First-principles data

DFT-PBEsol predicts that CdNiCl₄ (No. 82) (on the lattice of CdZnCl4) has a magnetic moment per atom of 0.33 Bohr magnetons per atom.

DFT-PBE gives In2GaAl3P6 (P3m1) (on the lattice of In2GaAl3As6) a calculated Eg (direct) of 0.647 eV.

PBE+D3(BJ) predicts that 1T-PtSe2 (P-3m1) has a lowest zone-center optical phonon frequency (negative if imaginary) of 160.1 cm^-1.

LAK gives Pb₃Ge₂Si (No. 156) (at 1.5 GPa) a cell volume per atom of 32.6 Å^3/atom.

PET-OMat-S (machine-learned potential) gives In₂GaPAs₂ (No. 156) a cell volume per atom of 26.6 Å^3/atom.

HSE06@PBE gives a sheet of Sn2GeMgO4 (+1.6% uniaxial strain along a shortest lattice vector, other dimensions held) a calculated Eg (direct) of 3.355 eV.

DFT (LDA) gives GeSc₂SeTe₃ (No. 44) (-3% uniaxial strain along [010]) a unit-cell parameter a of 5.655 angstrom, a cell parameter along the b axis of 5.563 angstrom, a lattice constant c of 11.17 angstrom, a D_calc of 5.898 g/cc, a mean distance to the closest neighbouring atom of 2.693 angstrom and a shortest Ge nearest-neighbour distance of 2.534 angstrom.

MACE-MPA-0+D3(BJ) (machine-learned potential) predicts that ordered Hf₀.₅Zr₀.₅O₂ (No. 7) (+0.5% uniaxial strain along [100]) has a cell volume per atom of 11.9 Å^3/atom.